Calculated properties

| Crystal | Space group | System | Theory | Remark | Magnetic moment [μB per atom] | observed |
|---|---|---|---|---|---|---|
| rocksalt gadolinium(III) nitride | - | (001)-oriented surface, 15.0 Å slab | PBE | - | 3.50 | - |
| Ca<sub>2</sub>CrReO<sub>6</sub> | Fm-3m | - | PBE+U | doubtful | 0.10 | - |
| CuNi | P4/mmm | (110)-oriented surface, 7.0 Å slab | PBEsol | - | 0.30 | - |
| CoPdNi | - | (11-20)-oriented film, approx. thickness 8 Å, In instead of the outermost Pd | r2SCAN | - | 0.95 | - |
| triiron silicide | Fm-3m | - | PBE | - | 1.26 | saturation moment per atom = 1.27 μB (D0_3, 6.5 K, bulk, prepared at 800 C) |
| Co<sub>6</sub>Cu | R-3m | - | PBEsol | - | 1.36 | - |
| FeI2 | P-3m1 | sheet, 2 layers | rev-vdW-DF2 | not the ground state | 1.33 | - |
| HfVSe<sub>4</sub> | P2/m | two-dimensional (2D) nanosheet, 1-layer | PBE+D3(BJ) | - | 0.19 | - |
| TiFeSb | F-43m | (110)-oriented surface, 8.3 Å slab | PBEsol | - | 0.31 | - |
| Fe3Co4In | Pmmm | - | r2SCAN | - | 1.87 | - |
| AlB2-type CrB2 | P6/mmm | (11-20) surface, 5.9 Å film | LDA | - | 0.12 | - |
| MnNiZn<sub>2</sub> | P4/mmm | - | PBEsol | - | 0.67 | - |
| B2 CoFe | - | (110)-oriented surface, 8.0 Å slab | r2SCAN | - | 2.36 | - |
| Ni<sub>3</sub>Fe | I4/mmm | (100)-oriented surface, 3.5 Å slab | PW91 | - | 1.28 | - |
| cobalt metal | Fd-3m | (001)-oriented surface, 4.3 Å slab | PBEsol | - | 1.85 | - |
| iron diantimonide | Pnnm | - | PBEsol | - | 0.31 | - |